ordered HfS0.5Te1.5 (C2/m) | r²SCAN+D3(BJ) | lattice constant a 17.57 Å | lattice constant b 3.889 Å | lattice constant c 13.41 Å | density 7.048 g/cm³ | mean distance to the nearest neighbour 2.697 Å | β of the conventional cell 127.4 °